Calculated properties

crystal & symmetry & system & functional & remark & result \\
\hline
SnGe3O8 & Cmmm & +2.4% uniaxial strain along [010] & rigid-ion Morse (force field) & - & strain-induced change in total energy 7.399 meV per atom; uniaxial tensile stress (negative in compression) 9.614 GPa \\
tetragonal Al-Cu compound Al$_2$Cu & I4/mmm & +2% uniaxial deformation along [100], cell otherwise fixed & EAM (force field) & - & strain-induced change in total energy 5.046 meV per atom; uniaxial tensile stress (negative in compression) 5.875 GPa \\
orthorhombic SrPbHfTiO$_6$ & Pmm2 & -3.6% uniaxial deformation along [100] & PET-MAD-S 1.6 (machine-learned potential) & - & strain-induced change in total energy 12.54 meV per atom; uniaxial tensile stress (negative in compression) -8.290 GPa \\
trigonal ordered Mg$_{0.5}$Cd$_{0.5}$S & P3m1 & +4.5% uniaxial deformation along [11$\bar{2}$0], cell otherwise fixed & BLYP & - & strain-induced change in total energy 11.72 meV per atom; uniaxial tensile stress (negative in compression) 3.167 GPa \\
Cs₂LaYZn₂Te₆ & No. 12 & uniaxially strained by -1% along [001] & PET-OMat-S (machine-learned potential) & - & strain-induced change in total energy 0.572 meV per atom; uniaxial tensile stress (negative in compression) -0.471 GPa \\
Fe2CoNi & P4/mmm & -1% biaxial strain in the (001) plane & MEAM (force field) & - & strain-induced change in total energy 0.701 meV per atom; mean in-plane stress σ$_∥$ (positive = tensile) -0.926 GPa \\
InAlPAs & P3m1 & -0.8% biaxial strain in the (0001) plane & PET-OMAD-S (machine-learned potential) & - & strain-induced change in total energy 1.387 meV per atom; mean in-plane stress σ$_∥$ (positive = tensile) -1.144 GPa \\
tetragonal lead tin titanium oxide (Pb$_2$SnTiO$_6$) & P4mm & under biaxial strain of -1.5% in the (001) plane & PET-OMat-S (machine-learned potential) & - & strain-induced change in total energy 1.533 meV per atom; mean in-plane stress σ$_∥$ (positive = tensile) -0.063 GPa \\
rhombohedral Sn$_2$CSi & R3m & under biaxial strain of -1% in the (0001) plane & PET-OMAD-S (machine-learned potential) & - & strain-induced change in total energy 1.859 meV per atom; mean in-plane stress σ$_∥$ (positive = tensile) -1.444 GPa \\
orthorhombic ordered Si$_{0.5}$Ge$_{0.25}$Sn$_{0.25}$ & Pmm2 & +3% uniaxial deformation along [001] & PBEsol & - & strain-induced change in total energy 5.801 meV per atom; uniaxial tensile stress (negative in compression) 2.610 GPa \\
CoNi3Si8 & Pmmm & +1% biaxial strain in the (001) plane & GFN1-xTB (tight binding) & - & strain-induced change in total energy 1.210 meV per atom; mean in-plane stress σ$_∥$ (positive = tensile) 1.316 GPa \\
hexagonal RbPb$_2$PBr$_2$ & P$\bar{6}$m2 & under biaxial strain of -1% in the (0001) plane & PET-MAD-S 1.6 (machine-learned potential) & - & strain-induced change in total energy 1.009 meV per atom; mean in-plane stress σ$_∥$ (positive = tensile) -0.505 GPa \\
MnCoNi6 & P4/mmm & +0.8% biaxial strain in the (001) plane & MEAM (force field) & - & strain-induced change in total energy 0.946 meV per atom; mean in-plane stress σ$_∥$ (positive = tensile) 1.710 GPa \\
trigonal ordered Si$_{0.5}$Ge$_{0.5}$ & P3m1 & (0001) plane strained biaxially by +1.5%, remaining dimensions unchanged & Tersoff (force field) & - & strain-induced change in total energy 6.318 meV per atom; mean in-plane stress σ$_∥$ (positive = tensile) 3.069 GPa \\
monoclinic hafnium tungsten carbide (Hf$_3$W$_3$C$_5$) & Cm & under biaxial strain of +1% in the (001) plane & PET-OMat-S (machine-learned potential) & - & strain-induced change in total energy 3.703 meV per atom; mean in-plane stress σ$_∥$ (positive = tensile) 4.853 GPa \\
tetragonal zirconium niobium nitride (ZrNbN$_2$) & I4$_1$/amd & under biaxial strain of +1% in the (001) plane & LDA & doubtful & strain-induced change in total energy 4.852 meV per atom \\